Computed values

When ScFe4Au in F-43m, cubic is calculated with PBEsol+DMFT, the max. long-lived d moment (PM state) is 1.767 μB, the maximum instantaneous local moment of a d shell is 2.349 μB and the m*/m_band is 4.212.
We ran PBEsol+DMFT on Hf2ZrVN4 in Pmmm and found that its max. long-lived d moment (PM state) is 2.184 μB and its maximum instantaneous local moment of a d shell is 2.553 μB.
We ran PBEsol+DMFT on nickel(II) stannate in R-3, rhombohedral ([11-20] axis strained uniaxially by -1.5%) and found that its max. long-lived d moment (PM state) is 1.889 μB and its maximum instantaneous local moment of a d shell is 1.920 μB.
When TiAuGa in F-43m, cubic (lattice fixed to that of HfAuGa) is calculated with PBEsol+DMFT, the max. long-lived d moment (PM state) is 0.000 μB and the maximum instantaneous local moment of a d shell is 1.638 μB.
We ran PBEsol+DMFT on ZrTiTe4 in P2/m, monoclinic ([001] axis strained uniaxially by -2%) and found that its max. long-lived d moment (PM state) is 0.111 μB, its maximum instantaneous local moment of a d shell is 1.541 μB and its m*/m_band is 1.096.
We ran PBEsol+DMFT on Sr2Ru2NiIrAs4 in C222 (-2.4% biaxial strain in the (010) plane) and found that its max. long-lived d moment (PM state) is 0.089 μB, its maximum instantaneous local moment of a d shell is 1.468 μB and its m*/m_band is 1.117.
We ran PBEsol+DMFT on CoAu5 in Cmmm (remark: not the ground state) and found that its max. long-lived d moment (PM state) is 1.876 μB and its maximum instantaneous local moment of a d shell is 1.956 μB.
We ran PBEsol+DMFT on Ca2VO4 in I4/mmm (on the lattice of Sr2VO4) and found that its max. long-lived d moment (PM state) is 0.704 μB, its maximum instantaneous local moment of a d shell is 1.583 μB and its m*/m_band is 2.167.
We ran PBEsol+DMFT on Ti3TaO in Pm-3m, cubic and found that its max. long-lived d moment (PM state) is 0.106 μB, its maximum instantaneous local moment of a d shell is 1.585 μB and its m*/m_band is 1.152.
We ran PBEsol+DMFT on RhPt3 in Pm-3m, cubic and found that its max. long-lived d moment (PM state) is 0.255 μB, its maximum instantaneous local moment of a d shell is 1.298 μB and its m*/m_band is 1.102.
When CoNiCuAl2 in P3m1, trigonal is calculated with PBEsol+DMFT, the max. long-lived d moment (PM state) is 0.214 μB, the maximum instantaneous local moment of a d shell is 1.370 μB and the m*/m_band is 1.325.
We ran PBEsol+DMFT on Mn2PtSn in F-43m, cubic (remark: not the ground state) and found that its max. long-lived d moment (PM state) is 3.792 μB and its maximum instantaneous local moment of a d shell is 3.898 μB.
When Co2Fe in C2/c, monoclinic ([010] axis strained uniaxially by +2.4%) is calculated with PBEsol+DMFT, the max. long-lived d moment (PM state) is 1.386 μB, the maximum instantaneous local moment of a d shell is 2.229 μB and the m*/m_band is 2.303.
When HfTi2Fe3Al6 in Imm2, orthorhombic is calculated with PBEsol+DMFT, the max. long-lived d moment (PM state) is 0.102 μB and the maximum instantaneous local moment of a d shell is 1.752 μB.
We ran PBEsol+DMFT on HfMoSi4C6 in Pmm2, orthorhombic and found that its max. long-lived d moment (PM state) is 0.097 μB, its maximum instantaneous local moment of a d shell is 1.722 μB and its m*/m_band is 1.076.
We ran PBEsol+DMFT on Ta2MoAlN2 in P4/nmm, tetragonal and found that its max. long-lived d moment (PM state) is 0.000 μB, its maximum instantaneous local moment of a d shell is 1.708 μB and its m*/m_band is 1.024.